## rhombohedral Al15ZrTb4 (R-3m)
r2SCAN results
400–700 nm absorption cross section per volume of a sphere in water in the small-particle limit: 11 μm²/μm³
700–1350 nm absorption cross section per volume of a sphere in water in the small-particle limit: 4.5 μm²/μm³

## hexagonal PtLuP (P-6m2)
r2SCAN results
400–700 nm absorption cross section per volume of a sphere in water in the small-particle limit: 18 μm²/μm³
700–1350 nm absorption cross section per volume of a sphere in water in the small-particle limit: 9.7 μm²/μm³

## monoclinic SnIn2Cu2 (C2/c)
r2SCAN results
400–700 nm absorption cross section per volume of a sphere in water in the small-particle limit: 8.6 μm²/μm³
700–1350 nm absorption cross section per volume of a sphere in water in the small-particle limit: 2.2 μm²/μm³

## tetragonal Co2ThGe2 (I4/mmm)
r2SCAN results
400–700 nm absorption cross section per volume of a sphere in water in the small-particle limit: 13 μm²/μm³
700–1350 nm absorption cross section per volume of a sphere in water in the small-particle limit: 8.5 μm²/μm³

## hexagonal FeZr3Sc3Sb2 (P-62m)
r2SCAN results
400–700 nm absorption cross section per volume of a sphere in water in the small-particle limit: 16 μm²/μm³
700–1350 nm absorption cross section per volume of a sphere in water in the small-particle limit: 5.2 μm²/μm³

## orthorhombic Pt3Pd3Y2 (Pmmm)
r2SCAN results
400–700 nm absorption cross section per volume of a sphere in water in the small-particle limit: 9.5 μm²/μm³
700–1350 nm absorption cross section per volume of a sphere in water in the small-particle limit: 5.7 μm²/μm³

## Nb6RuPd (Pm-3)
r2SCAN results
400–700 nm absorption cross section per volume of a sphere in water in the small-particle limit: 9.6 μm²/μm³
700–1350 nm absorption cross section per volume of a sphere in water in the small-particle limit: 2.5 μm²/μm³

## Y2FeB6 (Pbam)
r2SCAN results
400–700 nm absorption cross section per volume of a sphere in water in the small-particle limit: 13 μm²/μm³
700–1350 nm absorption cross section per volume of a sphere in water in the small-particle limit: 3.6 μm²/μm³

## MoB (I41/amd)
r2SCAN results
400–700 nm absorption cross section per volume of a sphere in water in the small-particle limit: 15 μm²/μm³
700–1350 nm absorption cross section per volume of a sphere in water in the small-particle limit: 3.6 μm²/μm³

## hexagonal InNb4C3 (P6_3/mmc)
r2SCAN results
400–700 nm absorption cross section per volume of a sphere in water in the small-particle limit: 10 μm²/μm³
700–1350 nm absorption cross section per volume of a sphere in water in the small-particle limit: 2.7 μm²/μm³

## tetragonal AlZn4Ca2Ge3 (P-4m2)
r2SCAN results
400–700 nm absorption cross section per volume of a sphere in water in the small-particle limit: 9.3 μm²/μm³
700–1350 nm absorption cross section per volume of a sphere in water in the small-particle limit: 7.1 μm²/μm³

## TlBa5I4 (I4/m)
r2SCAN+rVV10 results
400–700 nm absorption cross section per volume of a sphere in water in the small-particle limit: 28 μm²/μm³
700–1350 nm absorption cross section per volume of a sphere in water in the small-particle limit: 15 μm²/μm³